| formula | space group | theory | remark | result |
|---|---|---|---|---|
| O4Tl2W | P-3m1, #164 | r2SCAN+rVV10 | - | hole mass in the heaviest direction 3.31 mₑ; holes' distance to the next band at their edge 0.98 eV; electrons' least distance to the next band, among the states near their edge 0.28 eV; holes' least distance to the next band, among the states near their edge 0.46 eV; distance from the electrons' edge to the other spin's 0.00 eV; distance from the holes' edge to the other spin's 0.00 eV |
| I2NbSe2 | C2/m, #12 | DFT (r2SCAN) | - | hole mass in the heaviest direction 6.53 mₑ; holes' distance to the next band at their edge 0.78 eV; electrons' least distance to the next band, among the states near their edge 0.51 eV; holes' least distance to the next band, among the states near their edge 0.59 eV; mean electron mass within the layers in r2SCAN 1.12 mₑ |
| cubic BaSnO3 | Pm-3m | DFT (r2SCAN) | - | hole mass in the heaviest direction 1.94 mₑ; holes' distance to the next band at their edge 0.00 eV; electrons' least distance to the next band, among the states near their edge 3.92 eV; holes' least distance to the next band, among the states near their edge 0.00 eV; distance from the electrons' edge to the other spin's 0.00 eV; distance from the holes' edge to the other spin's 0.00 eV |
| S2SbTl | Pm, #6 | DFT (r2SCAN) | - | hole mass in the heaviest direction 0.82 mₑ; holes' distance to the next band at their edge 0.93 eV; electrons' least distance to the next band, among the states near their edge 1.11 eV; holes' least distance to the next band, among the states near their edge 0.83 eV; greatest mass of either carrier in any direction in r2SCAN 0.82 mₑ |
| MoTe3SeI | P-1 | DFT (r2SCAN) | - | hole mass in the heaviest direction 1.76 mₑ; holes' distance to the next band at their edge 0.46 eV; electrons' least distance to the next band, among the states near their edge 0.58 eV; holes' least distance to the next band, among the states near their edge 0.26 eV; mean hole mass within the layers in r2SCAN 1.14 mₑ |
| O5Pb2Te | C2/c, #15 | DFT (r2SCAN) | - | hole mass in the heaviest direction 3.08 mₑ; holes' distance to the next band at their edge 0.05 eV; electrons' least distance to the next band, among the states near their edge 0.43 eV; holes' least distance to the next band, among the states near their edge 0.00 eV |
| GeO3Sn | C2/m, #12 | DFT (r2SCAN) | - | hole mass in the heaviest direction 2.48 mₑ; holes' distance to the next band at their edge 1.97 eV; electrons' least distance to the next band, among the states near their edge 0.83 eV; holes' least distance to the next band, among the states near their edge 1.77 eV |
| Ga7As5Se2I2 | Imm2 | r2SCAN+rVV10 | or more | hole mass in the heaviest direction 50 mₑ |
| CdK2Sn | Cmcm, #63 | r2SCAN+rVV10 | - | hole mass in the heaviest direction 2.26 mₑ; holes' distance to the next band at their edge 0.60 eV; electrons' least distance to the next band, among the states near their edge 0.57 eV; holes' least distance to the next band, among the states near their edge 0.50 eV; mean mass of the heavier carrier 0.76 mₑ; contrast between the electrons' and the holes' directions 5.0 |
| CdCu3I3Se | P-3m1, #164 | r2SCAN+D4 | or more | hole mass in the heaviest direction 50 mₑ |
| In7Te10 | R32, #155 | r2SCAN+rVV10 | - | hole mass in the heaviest direction 2.75 mₑ; holes' distance to the next band at their edge 0.27 eV; electrons' least distance to the next band, among the states near their edge 0.02 eV; holes' least distance to the next band, among the states near their edge 0.10 eV; distance from the electrons' edge to the other spin's 0.00 eV; distance from the holes' edge to the other spin's 0.00 eV |
| B2SSe | P63mc, #186 | DFT (r2SCAN) | - | hole mass in the heaviest direction 2.17 mₑ; density-of-states mass of the holes 1.27 mₑ; holes' distance to the next band at their edge 0.76 eV; holes' least distance to the next band, among the states near their edge 0.66 eV; limited density-of-states mass of the electrons 3.31 mₑ |